Al$_2$O$_3$/4H-SiC(0001) interface, mean line of the regular C atoms inside the 4H-SiC in a stack by PBEsol on HSE06 geometries (remark: one small model of the interface) → standard deviation of the initial-state C 1s core-level shift across atoms 0.08 eV
SiO$_2$/4H-SiC(11$\bar{2}$0) system with nitrogen incorporation, mean line of the regular C atoms inside the 4H-SiC in a stack by PBEsol on HSE06 geometries (remark: one small model of the interface) → standard deviation of the initial-state C 1s core-level shift across atoms 0.06 eV